Computed values

When MoHfGe4 [C2/m] is calculated with PBEsol, the energy of formation is -0.32 eV/atom.
We ran r2SCAN on AlCuLaSi2 [I-4m2] and found that its resistivity from phonons at 300 K (in the basal plane) is 39.07 μΩ cm, its resistivity from phonons at 300 K (along c) is 15.69 μΩ cm, its electron-phonon coupling constant λ is 0.523 and its electrons' mean free path at 300 K is 6.019 nm.
We ran LDA on MgCdZr2Zn2 [Imma] (remark: doubtful: it includes the strain energy of another functional's geometry) and found that its energy of mixing from MgZrZn and CdZrZn in the P4/nmm structure is -32.17 meV/atom.
We ran HSEsol on CV2 [P-3m1] and found that its calculated band gap is 0.00 eV. In experiments on VC0.5 (alloy, orthorhombic, Pbcn), the band gap is 0 eV (a metal, no gap).
When MgAu5 [P-62m] is calculated with vdW-DF3-opt1, the volume is 17.2 Å³/atom.
When Ta3C2 [R-3c] is calculated with r2SCAN+SOC, the density of states within about 0.2 eV of the Fermi level is 0.424 states/eV per atom.
When Ta2La5O12 [C2/m] is calculated with HSE06, the volume is 15.5 Å³/atom.
When GaCoMn2 [P4mm] is calculated with HSE06 (remark: doubtful: it relaxed to a cell whose proportions differ from the given one's by over 8%; without LO-TO splitting), the top optical phonon is 236 cm-1.
We ran HSE06 on InSbTe4 [C2/m] (remark: doubtful: it includes the strain energy of another functional's geometry) and found that its energy of formation is -0.09 eV/atom.
We ran HSE06 on MoWC2 [Pmm2] (remark: without LO-TO splitting) and found that its top optical phonon is 705 cm-1.
We ran MACE-MPA-0 (machine-learned potential) on CuEuGe3 [I4mm] and found that its elastic constant C44 is 36.82 GPa, its Poisson's ratio (Hill average) is 0.322, its longitudinal speed of sound in a polycrystal is 3.643 km/s, its transverse speed of sound in a polycrystal is 1.867 km/s and its elastic Debye temperature is 229.0 K.
When SrAg5 [P6/mmm] is calculated with r2SCAN, the lowest optical phonon at the zone centre (negative if imaginary) is 48.79 cm⁻¹.